| compound | method | energy referenced to the starting point [eV] |
|---|---|---|
| Si: silicon with 1 C and 2 Si added, structure ba9000 | r²SCAN | -0.44 |